Computed values

trigonal MgGa$_2$N$_2$ (magnesium gallium nitride) (P3m1) by r²SCAN → bulk modulus B 133 GPa
TlPrS2 (R-3m) by r2SCAN+rVV10 → bulk modulus B 48 GPa